copper (space group Fm-3m, cubic), P_{Cu}, 108 atoms in the defect-free supercell
functional: r²SCAN
remark: not checked against measurements
energy gain relative to interstitial phosphorus, with any replaced host atom returned to the bulk: 2.35 eV

Mo (space group Im-3m), interstitial H, 108-site supercell
functional: r²SCAN
remark: not checked against measurements
E_f(off-center H_Mo) − E_f(this site), with any replaced atom at its bulk chemical potential: 2.04 eV